RhAl [Pm-3m, No. 221], indium diffusion by exchange with a vacancy, substitutional on the Rh site, paired with V_Rh by PBEsol on r2SCAN geometries (remark: the same calculation in r2SCAN missed its lab check; may not be converged with the cell's size; an upper bound) => E_a for diffusion at constant c_v 3.15 eV
WC [P-6m2, No. 187], cadmium diffusion by exchange with a vacancy, substitutional on the C site, paired with V_C by PBEsol on r2SCAN geometries (remark: the same calculation in r2SCAN missed its lab check; an upper bound) => E_a for diffusion at constant c_v 2.42 eV
TiSi2 [Cmcm, No. 63], lanthanum diffusion by exchange with a vacancy, Si-site substitution plus Si vacancy, a < c < b cell convention by DFT-r2SCAN (remark: this method missed its lab check) => E_a for diffusion at constant c_v -0.24 eV
MoP [P-6m2, No. 187], vanadium diffusion by exchange with a vacancy, substitutional on the Mo site, paired with V_Mo by RPBE on r2SCAN geometries (remark: the same calculation in r2SCAN missed its lab check) => E_a for diffusion at constant c_v 3.81 eV
RuTi [Pm-3m, No. 221], potassium diffusion by exchange with a vacancy, substitutional on the Ru site, paired with V_Ru by RPBE on r2SCAN geometries (remark: the same calculation in r2SCAN missed its lab check) => E_a for diffusion at constant c_v 3.31 eV
Ti2CN [I41/amd], Os migration by the vacancy mechanism, an ordered alloy, on Ti's site, paired with a vacancy of Ti by optB86b-vdW on r2SCAN geometries (remark: the same calculation in r2SCAN missed its lab check) => E_a for diffusion at constant c_v 3.84 eV
RhSi [Pnma, No. 62], aluminum diffusion by exchange with a vacancy, substitutional on the Si site, paired with a Si vacancy, b < a < c setting by DFT-r2SCAN (remark: this method missed its lab check) => E_a for diffusion at constant c_v 0.85 eV
ZrSi2 [Cmcm, No. 63], copper diffusion by exchange with a vacancy, Zr-site substitution with a V_Zr partner, c < a < b setting by DFT-r2SCAN (remark: this method missed its lab check) => E_a for diffusion at constant c_v 3.24 eV